DFT results

Q: What does DFT (PBEsol) give for SnSb2O6 (space group #146) (R3 order with 80% unlike pairs)?
A: The energy relative to the R3 order with 50% unlike pairs is 0.010 meV/atom.

Q: What does DFT (PBEsol) give for InAl3O6 (space group #155) (R3 order with 38% unlike pairs)?
A: The energy relative to the R3 order with 50% unlike pairs is 4.947 meV/atom and the hole mass (harmonic mean over directions) is 1.767 m_e.

Task: estimate the revTPSS result for AlIn3O6 (space group #155) (R3 order with 38% unlike pairs) (remark: doubtful: it includes the strain energy of another functional's geometry).
Answer: energy relative to the R3 order with 50% unlike pairs 5.500 meV/atom